DFT results

With r²SCAN+rVV10, we obtain for the Mo/o-Hf0.5Zr0.5O2/Mo stack in short circuit ((001)-oriented Pca2_1 film, (110)-oriented metal) (8 cation planes thick, ordered alloy, bcc Mo strained to fit the film, abrupt single-domain model, polarization counted from cubic fluorite, polarized from bottom to top, with one O vacancy between cation planes 3 and 4 from the bottom, on a site that is fourfold in the bulk, one per 79 Å², neutral cell) (remark: not checked against measurements) a distance from the emptied site to the nearest Zr (after relaxation) of 2.10 Å, a distance from the emptied site to the nearest O (after relaxation) of 2.44 Å and a distance from the emptied site to the nearest Hf (after relaxation) of 2.22 Å.